First-principles data

NbZnI4 [C2/m], constrained to the NbCdI4 lattice / HISS / theoretical band gap Eg 0.00 eV
HfPtS3Se [P3m1] / DD-r²SCANH / theoretical band gap Eg 1.22 eV
Cd6SeS3Te2 [C2], +3.6% shear deformation between [100] and [010] / CAM-B3LYP / theoretical band gap Eg 4.06 eV
NaLaSn2O6 [R3], constrained to the NaLaTi2O6 lattice / PBEsol / theoretical band gap Eg 3.42 eV
Mg6LaHf [P4/mmm] / HSE06 / theoretical band gap Eg 0.00 eV
Ta3MoSi2 [Cmmm] / PBEsol / theoretical band gap Eg 0.00 eV
Hf2RuAl3 [R-3m] / rev-vdW-DF2 / theoretical band gap Eg 0.00 eV
ordered Cs0.5Rb0.5BrF [I4mm] / HSE12s / theoretical band gap Eg 3.82 eV